First-principles data

Calculations on Ta$_3$Ge$_2$ (#127) with DFT (r2SCAN) yield a bare plasma frequency ω$_{pl}$ of 3.92 eV, a Fermi velocity v$_F$ (rms) of 4.29 ×10⁵ m/s, a figure of merit ρ$_{0λ}$ of 15.3 ×10⁻¹⁶ Ω m², a minimum plasma frequency of 3.02 eV, a maximum plasma frequency of 4.30 eV and a best-axis ρλ of 13.5 ×10⁻¹⁶ Ω m². With DFT (r2SCAN), we obtain for CaPd5Sn3 (Cmcm) a bare plasma frequency ω$_{pl}$ of 3.31 eV, a Fermi velocity v$_F$ (rms) of 4.62 ×10⁵ m/s, a figure of merit ρ$_{0λ}$ of 22.7 ×10⁻¹⁶ Ω m², a minimum plasma frequency of 2.87 eV, a maximum plasma frequency of 3.61 eV and a best-axis ρλ of 19.7 ×10⁻¹⁶ Ω m². With r²SCAN+rVV10, we obtain for Ba6BiSe2At3 (C2/m) a bare plasma frequency ω$_{pl}$ of 2.75 eV, a Fermi velocity v$_F$ (rms) of 5.38 ×10⁵ m/s, a figure of merit ρ$_{0λ}$ of 35.9 ×10⁻¹⁶ Ω m², a minimum plasma frequency of 2.52 eV, a maximum plasma frequency of 2.87 eV and a best-axis ρλ of 33.8 ×10⁻¹⁶ Ω m². With DFT (r2SCAN), we obtain for CaMg$_2$In$_2$ (#139) a bare plasma frequency ω$_{pl}$ of 5.03 eV, a Fermi velocity v$_F$ (rms) of 7.87 ×10⁵ m/s, a figure of merit ρ$_{0λ}$ of 16.3 ×10⁻¹⁶ Ω m², a minimum plasma frequency of 3.64 eV, a maximum plasma frequency of 5.60 eV and a best-axis ρλ of 13.2 ×10⁻¹⁶ Ω m². Calculations on Al8Fe4Sm (No. 139) with DFT (r2SCAN) yield a bare plasma frequency ω$_{pl}$ of 3.85 eV, a Fermi velocity v$_F$ (rms) of 4.03 ×10⁵ m/s, a figure of merit ρ$_{0λ}$ of 15.5 ×10⁻¹⁶ Ω m², a minimum plasma frequency of 3.06 eV, a maximum plasma frequency of 4.19 eV and a best-axis ρλ of 13.2 ×10⁻¹⁶ Ω m². With DFT (r2SCAN), we obtain for HfAgGa2 (P4/mmm) a bare plasma frequency ω$_{pl}$ of 5.38 eV, a Fermi velocity v$_F$ (rms) of 7.95 ×10⁵ m/s, a figure of merit ρ$_{0λ}$ of 14.4 ×10⁻¹⁶ Ω m², a minimum plasma frequency of 4.93 eV, a maximum plasma frequency of 6.19 eV and a best-axis ρλ of 10.5 ×10⁻¹⁶ Ω m². With DFT (r2SCAN), we obtain for MoPd$_9$Ag$_2$ (#123) a bare plasma frequency ω$_{pl}$ of 3.51 eV, a Fermi velocity v$_F$ (rms) of 2.96 ×10⁵ m/s, a figure of merit ρ$_{0λ}$ of 13.8 ×10⁻¹⁶ Ω m², a minimum plasma frequency of 3.22 eV, a maximum plasma frequency of 3.65 eV and a best-axis ρλ of 13.7 ×10⁻¹⁶ Ω m². Calculations on Y$_4$CNS$_2$ (#10) with DFT (r2SCAN) yield a bare plasma frequency ω$_{pl}$ of 4.07 eV, a Fermi velocity v$_F$ (rms) of 7.60 ×10⁵ m/s, a figure of merit ρ$_{0λ}$ of 22.7 ×10⁻¹⁶ Ω m², a minimum plasma frequency of 3.82 eV, a maximum plasma frequency of 4.23 eV and a best-axis ρλ of 21.5 ×10⁻¹⁶ Ω m². With DFT (r2SCAN), we obtain for Sr$_5$Au$_2$ (#15) a bare plasma frequency ω$_{pl}$ of 2.27 eV, a Fermi velocity v$_F$ (rms) of 3.09 ×10⁵ m/s, a figure of merit ρ$_{0λ}$ of 31.1 ×10⁻¹⁶ Ω m², a minimum plasma frequency of 2.05 eV, a maximum plasma frequency of 2.41 eV and a best-axis ρλ of 27.9 ×10⁻¹⁶ Ω m². With DFT (r2SCAN), we obtain for Rb$_3$CdF$_6$ (#14) a bare plasma frequency ω$_{pl}$ of 0.86 eV, a Fermi velocity v$_F$ (rms) of 0.78 ×10⁵ m/s, a figure of merit ρ$_{0λ}$ of 54.4 ×10⁻¹⁶ Ω m², a minimum plasma frequency of 0.81 eV, a maximum plasma frequency of 0.90 eV and a best-axis ρλ of 50.7 ×10⁻¹⁶ Ω m². With DFT (r2SCAN), we obtain for Cu$_3$Ag (#123) a bare plasma frequency ω$_{pl}$ of 8.61 eV, a Fermi velocity v$_F$ (rms) of 11.5 ×10⁵ m/s, a figure of merit ρ$_{0λ}$ of 7.80 ×10⁻¹⁶ Ω m², a minimum plasma frequency of 8.44 eV, a maximum plasma frequency of 8.69 eV and a best-axis ρλ of 7.53 ×10⁻¹⁶ Ω m². Calculations on TiNbC$_2$ (#166) with DFT (r2SCAN) yield a bare plasma frequency ω$_{pl}$ of 5.88 eV, a Fermi velocity v$_F$ (rms) of 6.84 ×10⁵ m/s, a figure of merit ρ$_{0λ}$ of 10.1 ×10⁻¹⁶ Ω m², a minimum plasma frequency of 5.80 eV, a maximum plasma frequency of 6.03 eV and a best-axis ρλ of 9.54 ×10⁻¹⁶ Ω m².